Simulation summary

crystal	symmetry	case	functional	remark	result	experiment
InPb3Al8	P-3m1	-	LDA	doubtful: the cell and its end members may not have kept one structure	E_mix (ref. InAl2 and PbAl2, both P-3m1) 6.803 meV atom⁻¹	-
matlockite (PbFCl)	P4/nmm	(100) surface, 10.2 Å film	RPBE	-	ionization potential 6.2 eV	-
ZrTi3O8	Pm	neutral Ti vacancy (V_Ti) (site 2 of 3), 24-atom cell	HSEsol	-	calculated largest Eg near the Fermi energy 2.483 eV; calculated E_gap (HOMO-LUMO) 1.501 eV; cell spin magnetic moment 2 μ_B	-
In2GaSb3Te9	-	sheet	PBE	doubtful: it includes the strain energy of another functional's geometry	heat of formation -0.1 eV per atom	-
Co2Cu3	Immm	-	PBEsol	-	lattice constant a 2.445 angstrom; unit-cell edge length b 3.667 angstrom; c-axis lattice parameter 12.24 angstrom; mass density 9.338 g/cm^3; mean nearest-neighbour distance 2.398 angstrom; minimum distance between any two atoms 2.328 angstrom	-
Na2GeS3	Cmc2_1	-	rSCAN	doubtful: it includes the strain energy of another functional's geometry	heat of formation -1.0 eV per atom	-
Ni	Fm-3m	-	r2SCAN	-	bulk modulus K 219 GPa	bulk modulus 177.3 GPa (fcc)
CoPd	R-3m	(11-20) surface plane, 6.7 Å film	PBE	-	work function φ 4.5 eV	-
WMoSi4	P2	neutral Mo vacancy (V_Mo) (site 1 of 3), 36-atom cell, from the pure elements	PET-MAD-S 1.6 (machine-learned potential)	-	energy of formation 2.8 eV	-
In2GaN2As	Imm2	(0 1 0) surface plane, 3.7 Å film	LDA	-	calculated band gap Eg 0.0 eV	-
Ni3S2	-	(10-11)-oriented film, about 8 Å thick, with V for the outermost Ni	r2SCAN	-	magnetic moment per atom 0.3 μB per atom	-
HfZrC2	P4/mmm	(110) surface, 9.4 Å film	LDA (VWN)	-	density of states within about 0.2 eV of the Fermi energy 0.186 states/eV per atom	-